MoVS2Se2 in P-6m2
functional: r²SCAN
density of states N(E) averaged over approximately EF ± 0.4 eV: 0.303 states/eV per atom
electron spin polarization in an energy window around EF: -23.01 %
max. atomic spin moment ms: 1.000 μB

tetragonal FeMoV₂ in P4/mmm, neutral Mo monovacancy, supercell of 32 atoms
functional: HSE12
remark: doubtful: the average over energy may be far from the value at the Fermi level itself, and can even change the other way
density of states N(E) averaged over approximately EF ± 0.4 eV: 0.317 states/eV per atom

SeTa₂, neutral Ta monovacancy (14-fold site) in a sheet, supercell of 54 atoms
functional: HSE
density of states N(E) averaged over approximately EF ± 0.4 eV: 0.436 states/eV per atom

Ti4TaNb3C8 in C2/m, neutral Nb-on-Ti antisite (site 2 of 2), 48-atom cell
functional: r2SCAN+SOC
density of states N(E) averaged over approximately EF ± 0.4 eV: 0.301 states/eV per atom

tetragonal Fe in I4/mmm, substitutional In, sublattice concentration 1/36
functional: GGA-PBEsol
remark: doubtful: the cells may be in different spin or electronic states, so their differences needn't come from the stated change
density of states N(E) averaged over approximately EF ± 0.4 eV: 1.380 states/eV per atom
net μ_spin per cell: 13.93 μB
max. atomic spin moment ms: 1.588 μB

La2GaSb4 in P-4m2
functional: r²SCAN
density of states N(E) averaged over approximately EF ± 0.4 eV: 0.293 states/eV per atom

ZrNbSb in Fmmm
functional: HSE
density of states N(E) averaged over approximately EF ± 0.4 eV: 0.418 states/eV per atom
arithmetic mean of the Voigt and Reuss shear moduli: 45.30 GPa
Hill Young's modulus EH: 122.8 GPa
Poisson's ratio (Voigt–Reuss–Hill average): 0.355
aggregate compressional wave velocity VP: 4.984 km s⁻¹
transverse wave speed cT in a polycrystalline solid: 2.363 km s⁻¹

trigonal Hf₃Se₆Te₄Zr₂ in P3m1, neutral Se monovacancy (site 1 of 6), supercell of 45 atoms
functional: rVV10
density of states N(E) averaged over approximately EF ± 0.4 eV: 0.371 states/eV per atom

PdAu2Sn2 in C2/c, neutral Sn-on-Pd antisite, 30-atom cell
functional: r²SCAN
density of states N(E) averaged over approximately EF ± 0.4 eV: 0.339 states/eV per atom

trigonal C₂N₄Ta₃W₃ in P3m1, neutral C monovacancy (next to 6 W), supercell of 48 atoms
functional: HSE
density of states N(E) averaged over approximately EF ± 0.4 eV: 0.134 states/eV per atom

L12 Cu₃Pd, As substitutional on Cu, doped with 16.7% arsenic
functional: HSE
density of states N(E) averaged over approximately EF ± 0.4 eV: 0.254 states/eV per atom

tetragonal BCoNSc in P4/nmm
functional: HSE
density of states N(E) averaged over approximately EF ± 0.4 eV: 0.142 states/eV per atom